| Formula | Symmetry | Functional | Result |
|---|---|---|---|
| cubic ordered Na0.75Li0.25Cl | #221 | r²SCAN | cell volume per atom 20.9 Å³/atom |
| hexagonal RbMg(CO3)F | #188 | HSE06 | calculated minimum direct band gap 6.92 eV; mass density 3.18 g/cc; energy above the lowest-energy combination of other phases 10 meV/atom |
| tetragonal K2MnOF4 | #123 | r2SCAN+U | mass density 2.98 g/cc; energy above the lowest-energy combination of other phases 17 meV/atom |
| monoclinic Sc2ZrCl4 | #12 | r²SCAN | ΔH_f -1.89 eV per atom |